Calculated properties

Within r²SCAN, Zr on top of ZnTe(001) is found to have an areal energy density of the interface of -0.41 J/m². AuGa2 on top of diamond(110) was studied in r²SCAN, where its areal energy density of the interface equals 3.81 J/m². Zr2Cu on top of O-terminated diamond(110) was studied in r²SCAN, where its areal energy density of the interface equals -3.27 J/m². Within r²SCAN, NbCrN on top of AlGaAs2(110) is found to have an areal energy density of the interface of 0.44 J/m². Within r²SCAN, MoSi2 on AlGaAs2(001) is found to have an areal energy density of the interface of 2.15 J/m². Within r²SCAN, Ni2Si on top of InAs(100) is found to have an areal energy density of the interface of 1.36 J/m². NbGe2 on top of InGaAs2(110) was studied in r²SCAN, where its areal energy density of the interface equals 0.96 J/m². Within r²SCAN, LaRh2 on top of H-terminated diamond(111) is found to have an areal energy density of the interface of 0.21 J/m². ReSi on top of Si(100), with segregated Mg was studied in r²SCAN, where its areal energy density of the interface equals 1.35 J/m². Ti5Ge3 on top of AlGaN2(000-1) was studied in r²SCAN, where its areal energy density of the interface equals 0.19 J/m². Hf5Ga3 on top of AlGaAs2(001) was studied in r²SCAN, where its areal energy density of the interface equals 0.10 J/m². Within r²SCAN, Ru2Si on top of Si(110), with segregated Hf is found to have an areal energy density of the interface of -0.69 J/m². Within r²SCAN, TiRh3 on top of ZnO(000-1) is found to have an areal energy density of the interface of -0.20 J/m². TiCr2 on top of Ge(110) was studied in r²SCAN, where its areal energy density of the interface equals 0.55 J/m². Within r²SCAN, RuAl on top of Ga2AsP(001) is found to have an areal energy density of the interface of 1.03 J/m². Within r²SCAN, YC2 on top of AlGaAs2(110) is found to have an areal energy density of the interface of -0.25 J/m². Within r²SCAN, ZrSi on top of CdSe(000-1) is found to have an areal energy density of the interface of -0.14 J/m². Within r²SCAN, Zr2Si on top of Si(111), with segregated P is found to have an areal energy density of the interface of 0.49 J/m². Within r²SCAN, Au3Zn on top of GaN(0001) is found to have an areal energy density of the interface of 1.30 J/m². HfGa3 on top of Si(100) was studied in r²SCAN, where its areal energy density of the interface equals 1.08 J/m². Within r²SCAN, Sc on top of Ge(100) is found to have an areal energy density of the interface of -3.70 J/m². Within r²SCAN, Ni2Si on Si(111), with segregated Pt is found to have an areal energy density of the interface of 0.24 J/m². ScIr on H-terminated diamond(110) was studied in r²SCAN, where its areal energy density of the interface equals 0.98 J/m². Within r²SCAN, ErSi on top of Si(100), with segregated In is found to have an areal energy density of the interface of 1.00 J/m².